Simulation summary

TiCoAl₂ (#123)
functional: DFT-LDA
net spin moment: 0.00 μB/atom

ordered CuIn₀.₅Al₀.₅SSe (#5)
functional: HSE
remark: without LO-TO splitting
highest phonon wavenumber at q = 0 (without LO–TO splitting): 416 cm^-1

NbPt₃ (#221)
functional: BEEF-vdW
remark: without LO-TO splitting
highest phonon wavenumber at q = 0 (without LO–TO splitting): 156 cm^-1

Ba₃PtO₄ (#139)
functional: PET-MAD-S 1.6 (machine-learned potential)
bulk modulus: 92 GPa

Mg2CuGaSe4 (I-42m), +2.4% uniaxial strain along [110], other dimensions held
functional: r²SCAN
average distance from each atom to its closest neighbor: 2.479 Å
smallest first-neighbour distance of magnesium: 2.573 Å
longest Mg–neighbour distance in the first coordination sphere: 2.584 Å

CaWO₄ (#88), +2% uniaxial strain parallel to [001]
functional: r²SCAN
lattice parameter along the a axis: 5.221 Å
c lattice constant: 11.57 Å
ρ_calc: 6.066 g/cc
average distance from each atom to its closest neighbor: 1.900 Å
smallest first-neighbour distance of calcium: 2.458 Å
longest Ca–neighbour distance in the first coordination sphere: 2.471 Å
observed: unstrained CaWO4 (scheelite, I41/a): a = 5.242, c = 11.372 Å (298 K, X-ray diffraction), density = 6.1 g/cm³ (single crystal)

ZrSi (#225)
functional: PET-OMAD-S (machine-learned potential)
bulk modulus: 118 GPa

211 MAX phase V₂AlC, uniaxial strain ∥ [11-20]: -3%, transverse dimensions constant
functional: PET-MAD-S 1.6 (machine-learned potential)
remark: without LO-TO splitting
highest phonon wavenumber at q = 0 (without LO–TO splitting): 731 cm^-1

CoPt₄Ni (#123)
functional: HISS
remark: doubtful: the run may have ended in a false, metastable or unconverged electronic or spin state
lowest zone-center optical phonon frequency (negative if imaginary): -138.4 cm^-1

L12 TiAl3 (Pm-3m), +1% biaxial strain in the (001) plane, other dimensions held
functional: LAK
mean density of states in a window of roughly ±0.2 eV centred on E_F: 0.554 states/eV per atom
⟨v_F⟩: 5.437 10⁵ m/s
energy relative to the unstrained structure: 2.888 meV atom⁻¹
average in-plane normal stress (+ tensile, − compressive): 2.965 GPa

PbZnSe₂ (#31)
functional: TASK
directional harmonic mean hole mass ⟨1/m_h*⟩⁻¹: 0.756 m_0

Ba₃Au₂Cd₂As₄ (#164)
functional: MACE-MPA-0 (machine-learned potential)
second-order elastic constant C44: 24.86 GPa
Poisson's ratio ν_H in the Hill approximation: 0.268
v_L (polycrystal): 3.524 km s⁻¹
aggregate shear-wave velocity V_S: 1.985 km s⁻¹
θ_D from the mean sound velocity: 216.0 K